First-principles data

Formula & Symmetry & Theory & rms vibrational amplitude of praseodymium along a single axis at T = 0 K [Å] & rms vibrational amplitude of ruthenium along a single axis at T = 0 K [Å] & rms vibrational amplitude of oxygen along a single axis at T = 0 K [Å] \\
\hline
Pr2Ru2O7 & Fd-3m & DFT-r2SCAN & 0.035 & 0.030 & 0.054 \\